Simulation summary

Q: What does DFT (r2SCAN) give for a Si dopant on a P site in ordered In0.5Al0.5P (P-4m2)?
A: The nearest-neighbour Si–Al distance, charge state +1 is 2.44 Å and the Δr(Si) from the lattice site, q = +1 is 0.18 Å.